PdNiSi4 in P4/mmm by DFT-r2SCAN (remark: without LO-TO splitting) => highest optical phonon frequency at Γ 370 cm⁻¹
K2Te in Fm-3m by PBEsol+D3(BJ) => calculated energy gap 2.44 eV
TaMoN2 in P-6m2 by PET-OMAD-S (machine-learned potential) => elastic modulus C44 256.6 GPa, νH 0.247, longitudinal wave speed cL in a polycrystal 6.993 km/s, isotropic aggregate VS 4.053 km/s, ΘD (elastic) 617.3 K
Tl2SiF6 in Fm-3m, keeping the K2SiF6 lattice by HSE06@PBE => calculated minimum vertical band gap 5.726 eV